First-principles data

- ScTi2Ni9 (P4/mmm): r2SCAN unscreened Drude plasma frequency ħω_p 3.04 eV, energy of the lowest plasmon mode 11.03 eV, solar absorptance α$_s$ (opaque) 38 %, luminous transmittance T$_{lum}$ for a 10 nm thin film 10 %, width of the hyperbolic region 0.00 eV, average interband dielectric loss factor ε″ over the 800–2500 nm band 27